First-principles data

| Compound | Space group | System | Functional | Remark | Result |
|---|---|---|---|---|---|
| Mg2Ag6In | #136 | - | r2SCAN meta-GGA | - | energy of formation -0.12 eV per atom |
| Co8Sn | #139 | - | r2SCAN meta-GGA | - | energy of formation 0.10 eV per atom |
| SbSi31O64 | #5 | - | r2SCAN meta-GGA | the magnetic order is undecided | net moment 0.01 μB per atom |
| CsPrZnSe3 | #63 | - | r2SCAN+rVV10 | - | shear modulus 15 GPa; Young's modulus 38 GPa |
| PtCu3 | #221 | (111) facet | BEEF-vdW, on RPBE's structures | - | adsorption energy of S by BEEF-vdW -1.08 eV |
| Nb3AsTe3 | #176 | - | r2SCAN+rVV10 | - | shear modulus 50 GPa; Young's modulus 123 GPa |
| ZrNbB2 | Amm2 | (001) surface | BEEF-vdW, on RPBE's structures | - | adsorption energy of H by BEEF-vdW -0.81 eV; adsorption energy of OH by BEEF-vdW -1.92 eV; adsorption energy of H less that of OH by BEEF-vdW 1.11 eV |
| Ti6PdGe | Pm-3 | (211) surface | RPBE | - | adsorption energy of N by RPBE -2.67 eV |